With HSE06, we obtain for a neutral silicon-site vacancy in orthorhombic Y₂Cu₃Si (Fmmm, no. 69) (36 atoms/cell) a mean density of states in a window of roughly ±0.4 eV centred on E_F of 0.482 states/eV per atom.